- tetragonal Sr2MgGe2O7 (P-42_1m), +1% uniaxial strain along [001], other dimensions held: rigid-ion Morse (force field) E(ε) − E(0) 0.422 meV per atom, uniaxial stress (tension positive) 0.861 GPa
- tetragonal ordered Sr0.5Ca0.5Zr0.5Ti0.5O3 (I-4), -1% uniaxial strain along [100]: PET-MAD-S 1.6+D3(BJ) (machine-learned potential) E(ε) − E(0) 0.837 meV per atom, uniaxial stress (tension positive) -2.186 GPa
- Pb3Hg2Te5 (C2/m), +2.4% biaxial strain in the (100) plane: PBEsol a-axis lattice constant 14.22 Å, lattice parameter b 4.563 Å, c 11.07 Å, density 8.843 g/cc, average nearest-neighbor distance 3.103 Å, minimum distance from Pb to its nearest neighbors 3.158 Å
- hexagonal ordered Si0.5Ge0.5 (P-6m2), -1.6% biaxial strain in the (0001) plane: r²SCAN E(ε) − E(0) 7.670 meV per atom, avg. in-plane stress (+ = tension) -3.705 GPa
- orthorhombic BaIn2Al2 (Imm2), +2.4% biaxial strain in the (001) plane: PBEsol maximum first-shell bond length around aluminum 2.890 Å, strain perpendicular to the (001) plane -2.047 %
- rhombohedral Mn2PBr (R3m): PBEsol (remark: doubtful: it includes the strain energy of another functional's geometry) ΔEf -0.07 eV per atom
- NiAs-type chromium monotelluride, +1% uniaxial strain along [11-20]: HSE06 magnetic moment 2.00 Bohr magnetons per atom [experimental value: unstrained CrTe (NiAs type, P63/mmc): saturation moment per atom = 1.15 μB]
- tetragonal KBiNb2O6 (P4/mmm): PBEsol D(E) averaged from about 0.2 eV below to about 0.2 eV above EF 0.435 states/eV per atom
- Ruddlesden-Popper Ba2RuO4, +2% uniaxial strain along [100], other dimensions held: PBE calculated band gap 0.00 eV
- cubic TiAl2 (Fm-3m), on the lattice of PtAl2: PBE D(E) averaged from about 0.2 eV below to about 0.2 eV above EF 0.578 states/eV per atom, average electron speed at the Fermi level 4.595 10⁵ m/s
- T′-Pr2CuO4 (I4/mmm), +2.4% biaxial strain in the (001) plane, other dimensions held: PET-OMat-S (machine-learned potential) E(ε) − E(0) 17.44 meV per atom, avg. in-plane stress (+ = tension) 7.755 GPa
- tetragonal manganese selenide (P4/nmm): rev-vdW-DF2 magnetic moment 0.68 Bohr magnetons per atom
- cubic V3Ni20B6 (Fm-3m): PBE maximum local spin moment 0.000 μB
- Mn4SeTe3 (P4mm), +1% biaxial strain in the (001) plane, other dimensions held: r²SCAN+rVV10 magnetic moment 0.00 Bohr magnetons per atom
- Nb2O5 (P2/m): PBE ΔEf -2.60 eV per atom [experimental value: formation enthalpy = -454 kcal/mol (high-temperature form, 298 K)]
- tetragonal ZrNiAuIn (P4mm): PET-OMat-S (machine-learned potential) min. optical phonon freq. at Γ (imag. as negative) 59.30 1/cm